{"formula": "Co(0001) surface, no adsorbates or surface termination groups", "case": "reaction BCl3 → BCl2* + Cl* (dissociative adsorption), slab model with a 0.84 nm² lateral cell", "xc": "r²SCAN+rVV10", "Bader charge of the reacting B atom at the transition state [e]": 1.12, "Bader charge of the reacting Cl atom at the transition state [e]": -0.56}